DFT results

Within GGA-PBEsol, AlGaIn2N4 (space group Pm) (+2% [001] uniaxial strain, lateral dimensions fixed) is found to have a mean distance to the nearest neighbour of 1.976 Å, a shortest distance from Ga to its first shell of neighbours of 1.929 Å and a longest distance from Ga to its first shell of neighbours of 2.075 Å.

SnTiPb2O6 (space group Fm-3m) (+3% [001] uniaxial strain, lateral dimensions fixed) was studied in GGA-PBE, where its mean distance to the nearest neighbour equals 2.172 Å, its shortest distance from Sn to its first shell of neighbours equals 2.076 Å and its longest distance from Sn to its first shell of neighbours equals 2.126 Å.

A two-dimensional crystal of GaInS2 (using the InGaSe2 cell parameters) was studied in GGA-PBEsol, where its mean distance to the nearest neighbour equals 2.473 Å, its height between the outermost atoms equals 4.750 Å and its mean distance from the S site to its 3 nearest neighbours equals 2.473 Å.

CsKMoF6 (space group F-43m) (+2.4% uniaxial strain along [111], other dimensions held) was studied in DFT-LDA, where its mean distance to the nearest neighbour equals 2.179 Å, its shortest distance from F to its first shell of neighbours equals 1.944 Å and its longest distance from F to its first shell of neighbours equals 1.945 Å.

Within PBE+D3(BJ), Ga8Te3Se3S2 (space group Pm) (sheared by +6.75% between the [100] and [010] axes) is found to have a mean distance to the nearest neighbour of 2.462 Å, a shortest distance from Se to its first shell of neighbours of 2.470 Å and a longest distance from Se to its first shell of neighbours of 2.540 Å.

Within GGA-PBE, AlHf4N3 (space group P6_3/mmc) (+1.5% biaxial (0001) strain at constant perpendicular cell length) is found to have a mean distance to the nearest neighbour of 2.355 Å, a shortest distance from Al to its first shell of neighbours of 2.978 Å and a longest distance from Al to its first shell of neighbours of 3.244 Å.

delta-vanadium mononitride (using the VC cell parameters) was studied in GGA-PBE, where its mean distance to the nearest neighbour equals 2.077 Å and its mean distance from the N site to its 6 nearest neighbours equals 2.077 Å.

Within GGA-PBE, a sheet of BiSbSe3 is found to have a mean distance to the nearest neighbour of 2.881 Å, a height between the outermost atoms of 6.974 Å, a lattice constant a of 4.117 Å and a mean distance from the Se site to its first shell of neighbours of 2.952 Å.